Calculated properties

Calculations on PtRuZr2Sb2 [I-42d, No. 122] with DFT (r2SCAN) yield an atomic volume of 21.2 A^3/atom. With DFT (r2SCAN), we obtain for IrAsS [Pca21, No. 29] a compression modulus of 182 GPa.